DFT results

Within r2SCAN meta-GGA, TiTaRe2Mo2 (Pm) (2 + 2 superlattice) is found to have an average distance d$_{avg}$ from Re to the 6 nearest atoms of 2.600 Å and an average distance d$_{avg}$ from Mo to the 6 nearest atoms of 2.598 Å.